Calculated properties

Calculations on a neutral interstitial oxygen atom in ordered Ta₀.₅Nb₀.₅WSe₄ in Pmm2, no. 25 (24-atom cell) with rSCAN yield a density of states within about 0.4 eV of the Fermi energy of 0.230 states/eV per atom. With PBEsol, we obtain for phosphorus substituting for nitrogen (next to 3 Hf and 3 Ti) in Hf₂Ti₂CN₃ in R3̄m, no. 166 (8.33% P) a density of states within about 0.4 eV of the Fermi energy of 0.319 states/eV per atom. Calculations on HfAu₂ in I4/mmm, no. 139 with TPSS yield a density of states within about 0.4 eV of the Fermi energy of 0.436 states/eV per atom. Calculations on Si₃CGe₂ in P3m1, no. 156 with GFN1-xTB (tight binding) yield a density of states within about 0.4 eV of the Fermi energy of 0.104 states/eV per atom. Calculations on aluminum substituting for tin in ordered Si₀.₅Sn₀.₅ in R3̄m, no. 166 (12.5% Al) with PBE (remark: doubtful) yield a density of states within about 0.4 eV of the Fermi energy of 0.192 states/eV per atom. With PBEsol, we obtain for HfZr₅N₆ in C2/m, no. 12 a density of states within about 0.4 eV of the Fermi energy of 0.309 states/eV per atom. Calculations on LiFeP in P4/nmm, no. 129 with r2SCAN yield a density of states within about 0.4 eV of the Fermi energy of 0.463 states/eV per atom. Calculations on a neutral germanium vacancy defect (next to 6 Pd and 3 Ti) in TiPdGe in P31m, no. 157 (27-atom cell) with PBE yield a density of states within about 0.4 eV of the Fermi energy of 0.676 states/eV per atom.